At the DFT-PBEsol level, silver metaborate (No. 12) shows an electron effective mass of 0.72 electron masses.